First-principles data

| Crystal | Symmetry | Theory | Density [g/cm³] | Energy above competing phases [meV/atom] | Cohesive energy [eV/atom] |
|---|---|---|---|---|---|
| Zr4Sb2O13 | C2/c | r2SCAN | 6.08 | 19 | 6.28 |